fcc Ir (Fm-3m, No. 225), substitutional rhenium impurity, 6.25% Re substitution / DFT (r2SCAN) / lattice constant a 3.845 Å / mean distance from the doped site to its 12 nearest neighbours 2.705 Å / change in volume per atom 0.097 %
orthorhombic Zn2MnPN4 (Fmm2, No. 42) / DFT (r2SCAN) / lattice constant a 6.326 Å / lattice constant b 6.327 Å / lattice constant c 8.536 Å
triclinic SiSn (P1, No. 1), antimony on the tin site (next to 2 Si and 2 Sn), 1 out of 16 / DFT (r2SCAN) / lattice constant a 4.273 Å / lattice constant b 7.308 Å / lattice constant c 7.383 Å / mean distance from the doped site to its 4 nearest neighbours 2.695 Å / change in volume per atom 0.125 %
tetragonal Sr2Cu4Ga3Sn (P-4m2, No. 115) / DFT (r2SCAN) / lattice constant a 4.363 Å / lattice constant c 10.27 Å
tetragonal LaBi2O4I (P4/mmm, No. 123), lead on the bismuth site, 1 out of 8 / DFT (r2SCAN) / lattice constant a 4.015 Å / lattice constant c 9.884 Å / mean distance from the doped site to its 4 nearest neighbours 2.385 Å / change in volume per atom 1.262 %
monoclinic GaAl3N4 (P21, No. 4), zinc on the aluminum site (site 2 of 3), 1 out of 12 / DFT (r2SCAN) / lattice constant a 5.427 Å / lattice constant b 5.051 Å / lattice constant c 6.274 Å / mean distance from the doped site to its 4 nearest neighbours 2.012 Å / change in volume per atom 0.994 %
orthorhombic CdZn3S3Se (Pmm2, No. 25), tellurium on the selenium site, 1 out of 4 / DFT (r2SCAN) / lattice constant a 3.952 Å / lattice constant b 3.954 Å / lattice constant c 11.28 Å / mean distance from the doped site to its 4 nearest neighbours 2.576 Å / change in volume per atom 1.566 %
trigonal Nb10Ga6C (P-31m, No. 162), tin on the gallium site, 1 out of 12 / DFT (r2SCAN) / lattice constant a 7.785 Å / lattice constant c 5.276 Å / mean distance from the doped site to its 12 nearest neighbours 2.926 Å / change in volume per atom 1.270 %
monoclinic K2SnZrSe4 (P2/m, No. 10), indium on the zirconium site, 1 out of 4 / DFT (r2SCAN) / lattice constant a 7.290 Å / lattice constant b 4.139 Å / lattice constant c 7.859 Å / mean distance from the doped site to its 6 nearest neighbours 2.828 Å / change in volume per atom -0.111 %
cubic Ag3AsSe4 (P-43m, No. 215) / DFT (r2SCAN) / lattice constant a 5.937 Å
RaCd2P2 (I4/mmm) / hybrid DFT (HSE06) / lattice constant a 4.307 Å / lattice constant c 13.87 Å / density 6.623 g/cm³ / mean distance to the nearest neighbour 2.872 Å / shortest distance between two atoms 2.701 Å
tetragonal Sc2ZrIn (I4/mmm, No. 139) / DFT (r2SCAN) / lattice constant a 4.411 Å / lattice constant c 9.346 Å / density 5.404 g/cm³ / mean distance to the nearest neighbour 3.119 Å / shortest distance between two atoms 3.119 Å
monoclinic Li2ThTl2S4 (C2/m, No. 12), chlorine on the sulfur site (next to 1 Li), 1 out of 16 / DFT (r2SCAN) / lattice constant a 15.02 Å / lattice constant b 4.180 Å / lattice constant c 7.503 Å / mean distance from the doped site to its nearest neighbour 2.484 Å / change in volume per atom 0.741 %
tetragonal Au2AgZn (P4/mmm, No. 123) / DFT (r2SCAN) / lattice constant a 3.022 Å / lattice constant c 7.231 Å
triclinic Sc6P2S3O (P-1, No. 2) / DFT (r2SCAN) / lattice constant a 3.628 Å / lattice constant b 7.299 Å / lattice constant c 8.166 Å
monoclinic Yb2Si2O7 (C2/m, No. 12), nitrogen on the oxygen site (site 1 of 3), 7.14% N substitution / DFT (r2SCAN) / lattice constant a 6.832 Å / lattice constant b 8.849 Å / lattice constant c 4.774 Å / mean distance from the doped site to its 2 nearest neighbours 1.689 Å / change in volume per atom 0.644 %
tetragonal LaAuGa2Al4 (P4/mmm, No. 123), mercury on the gold site, 12.5% Hg substitution / DFT (r2SCAN) / lattice constant a 4.405 Å / lattice constant c 8.074 Å / mean distance from the doped site to its 8 nearest neighbours 2.696 Å / change in volume per atom 1.022 %
TiMo2SiC4 (P3m1) / DFT (r2SCAN) / lattice constant a 3.310 Å / lattice constant c 10.36 Å / density 5.336 g/cm³ / mean distance to the nearest neighbour 1.976 Å / shortest distance between two atoms 1.933 Å
tetragonal La2SbSe (P4/mmm, No. 123) / DFT (r2SCAN) / lattice constant a 4.492 Å / lattice constant c 6.337 Å
In2GaAs2Sb (Pm) / DFT (r2SCAN) / lattice constant a 7.495 Å / lattice constant b 4.331 Å / lattice constant c 10.57 Å / β of the conventional cell 90.31 °
TaMoCN (P3m1), B substituting for C (site 2 of 2), 12.5% B / DFT (r2SCAN) / lattice constant a 2.939 Å / lattice constant c 11.51 Å / mean distance from the doped site to its 6 nearest neighbours 2.244 Å / change in volume per atom 0.598 %
Mg3Hg2ZnTe6 (P3m1) / DFT (r2SCAN) / lattice constant a 4.557 Å / lattice constant c 22.33 Å
trigonal Nb2MoCN2 (P3m1, No. 156) / DFT (r2SCAN) / lattice constant a 2.941 Å / lattice constant c 8.594 Å
hexagonal SrCuSb (P63/mmc, No. 194), lutetium on the strontium site, 25% Lu substitution / DFT (r2SCAN) / lattice constant a 4.474 Å / lattice constant c 8.568 Å / mean distance from the doped site to its 12 nearest neighbours 3.083 Å / change in volume per atom -5.390 %